DFT results

Calculations on Zn₄Te₃Se in R-3m, No. 166 with r²SCAN+D3(BJ) yield an electron effective mass of 0.20 m_e.
With rVV10, we obtain for substitutional Pb on the Sn site (next to 6 S) in NbSnS₃Se in P3m1, No. 156 (substitution level 1/6) a density of states within about 0.4 eV of the Fermi level of 0.426 states/eV per atom.
With vdW-DF-cx, we obtain for Bi substituting for Si in tetragonal SiS2 in I-42d (1 in 16) a net spin moment of the cell of 1 μB and a largest spin moment on one atom of 0.182 μB.
Calculations on a neutral Co antisite on the Nb site (next to 5 Al, 7 Co and 4 Nb) in NbCoAl in Amm2, No. 38 (36 atoms per supercell) with MGGAC yield a density of states within about 0.4 eV of the Fermi level of 0.666 states/eV per atom, a spin polarisation near the Fermi level of -15.09 %, a net spin moment of the cell of 20.9 μB and a largest spin moment on one atom of 1.766 μB.
Calculations on the CdZnS₂ (110) surface in Pmc2₁, No. 26 (t_film = 10.2 Å) with PBEsol yield a calculated smallest direct gap of 1.753 eV.
Calculations on CaN6 in Fddd with PET-OMAD-S (machine-learned potential) yield a bulk modulus of 47 GPa. When it is measured, the bulk modulus is 31 GPa.
Calculations on the Ru₂NiCuAl₄ (100) surface in I4mm, No. 107 (t_film = 6.0 Å) with r2SCAN yield a surface energy of 2.11 J/m2.
With PET-OMat-S (machine-learned potential), we obtain for Ni8B3C in P422 a formation energy of -0.09 eV/atom.
With PBEsol, we obtain for substitutional Zr on the Ta site (site 1 of 2) in Ta₄W₅Mo in P4/mmm, No. 123 (substitution level 1/16) a substitution energy of 0.82 eV.
With r2SCAN, we obtain for Ba₃SSe₂ in P-3m1, No. 164 a lattice constant a of 4.644 Å and a lattice constant c of 11.38 Å.
With AM05, we obtain for substitutional Pb on the Li site (site 1 of 3) in Li₂PtO₃ in C2/m, No. 12 (substitution level 1/12) (remark: doubtful: it includes the strain energy of another functional's geometry) a substitution energy of 4.17 eV.
With PBEsol, we obtain for Ta₃MoGa₂C₂ in P3m1, No. 156 (remark: without LO-TO splitting) a highest zone-center phonon of 685 cm-1.
Calculations on the (11-20) surface of AuInSb in P3m1 (12.2 Å film) with r2SCAN yield a mean distance to the nearest neighbour of 2.760 Å, a distance between the film's outermost nuclei of 10.32 Å and a shortest distance between two atoms of 2.717 Å.
Calculations on substitutional Ga on the Al site (next to 6 Al and 6 Cu) in NiCu₂Al₂ in R3m, No. 160 (substitution level 1/14) with r²SCAN+rVV10 yield a density of states within about 0.4 eV of the Fermi level of 0.473 states/eV per atom.
Calculations on a nanosheet of HfTe in P4/nmm, No. 129 (1 monolayer) with rVV10 yield a formation energy of -0.47 eV/atom.
Calculations on a neutral Mg antisite on the Sc site (13-fold site) in Mg₃Sc₄Cu in P4/mmm, No. 123 (32-atom cell, μi = μi(pure element)) with PET-OMAD-S (machine-learned potential) yield a formation energy of 0.23 eV.